DFT results

Compound, Space group, Case, Theory, Calculated minimum vertical band gap [eV]
Ga3NO3, "P6_3/m, hexagonal", -, HSE06@PBE, 1.444
hafnium disulphide, "P6_3/mmc, hexagonal", "two-dimensional structure, 1 monolayer", LDA+SOC, 1.230
phase III potassium nitrate(11-20) surface, -, t_film = 11.0 Å, PBE0@PBE, 5.996
Pb4CdTe5, I4/m, "(110) surface, 14.2 Å film", HSE06, 1.409